| crystal | symmetry | system | functional | remark | result |
|---|---|---|---|---|---|
| bare θ-TaN(0001), ending in Ta | - | recoil ejection of N from the surface, N sitting 1.47 Å below the top atom, 6-fold coordinated to substrate Ta, kicked straight out along the normal, lateral cell area 0.89 nm², 0 K | DFT-r2SCAN | not checked against measurements; r2SCAN probably overstates the slab's magnetism | E_removal (neutral N to infinite separation, unrelaxed) 9.27 eV |
| HCOOH* → CHOH* + O* on Rh(211) already carrying 5.6 × 10¹⁴ Cl adatoms/cm² | - | supercell area of 1.07 nm² | harmonic transition-state theory on RPBE//rev-vdW-DF2 | the barrier may be too high, as the path starts above the reactants' lowest state; the reactant is unbound in this method, so this means little | log10 of the rate constant of the forward reaction in s⁻¹ at 200 °C -9.7; log10 of the rate constant of the forward reaction in s⁻¹ at 300 °C -5.9; log10 of the rate constant of the forward reaction in s⁻¹ at 400 °C -3.3 |
| zircon (ZrSiO4) | - | Zr-site Y paired with Zr-site Y, charge -1, spin 1/2, about Cs symmetry, nucleus: Zr with 8 O at 2.12 to 2.30 Å, 4.1 Å from the atom with the most spin | PBEsol on HSE06 geometries | - | ⁹¹Zr quadrupole coupling constant CQ -21.8 MHz; net spin within the atom's Voronoi cell -0.001 electrons |
| elementary step AlHI* → AlH* + I* on D0₂₃-type ZrAl3(110) with Al termination | - | - | harmonic transition-state theory on RPBE//rev-vdW-DF2 | - | log10 of the rate constant of the forward reaction in s⁻¹ at 200 °C 11.6; log10 of the rate constant of the forward reaction in s⁻¹ at 300 °C 11.8; log10 of the rate constant of the forward reaction in s⁻¹ at 400 °C 12.0; log10 of the reverse rate constant in s⁻¹ at 300 °C, per site at unit coverages 10.4 |
| initial complex of WHBr4 with AlH3 on the gas-phase ligand-exchange pathway to WH2Br3 + AlH2Br | - | calculated as a doublet | ωB97X-D3(BJ) | - | entropy change from the isolated reactants at 298 K and 1 bar -153.7 J/(mol K); W–Al distance for the extra bond between the two reactants 2.79 angstrom; Mayer bond order (MBO) of the additional W–Al bond linking the reactants 0.40; H–Al distance for the extra bond between the two reactants 1.72 angstrom; Mayer bond order (MBO) of the additional H–Al bond linking the reactants 0.39; q_Hirshfeld (first reactant fragment) -0.05 e |
| subsurface interstitial C under the Ti(0001) surface | - | 1.9 C atoms/nm², most stable site up to 2.15 Å deep | BEEF-vdW on rescaled rev-vdW-DF2 geometries | the same calculation in rev-vdW-DF2 missed its lab check on pure metals; magnetic, but relaxed without spin | carbon absorption energy from CH4 gas with release of 2 H2 to the gas phase (positive = endothermic) -0.12 eV; energy relative to the C adatom -0.69 eV |
| amorphous phase of In-Ga-Zn-O with 1:3:6 cation stoichiometry | - | O atom (neighbours Ga at 1.88 Å (which has 4 O), Zn at 2.06 Å (4 O), Zn at 2.09 Å (4 O), In at 2.17 Å (5 O); 2.38 Å from the defect) at an O vacancy (charge +2; the missing O was bonded to 1 Ga and 3 Zn; nearest metals Zn at 2.2 Å, Ga at 2.3 Å, Zn at 2.5 Å, Zn at 2.6 Å and Ga at 3.1 Å), convolved with a 1 eV broadening function, energies calibrated on the observed peak of ZnO | r²SCAN with a full core hole | not checked against measurements; a learned potential made the glass; includes a lasting rearrangement of the glass | cross section at the 1st of 4 maxima in the O K-edge NEXAFS spectrum 1.35 Mb; O K-edge XAS peak cross-section (peak 2 of 4) 0.81 Mb; O K-edge NEXAFS cross section at the 3rd of 4 maxima 0.45 Mb; O K-edge NEXAFS peak height (absolute cross section, 4th of 4 peaks) 0.45 Mb |
| bulk solid phase of NiF2 | P42/mnm | etch reaction NiF2(s) + 2 H2(g) → NiH2(g) + 2 HF(g) | HSE06-D3(BJ)//r²SCAN+rVV10 | only r2SCAN+rVV10 has a lab check's verdict; another spin state is close in energy | overall reaction energy per removed atom 4.90 eV |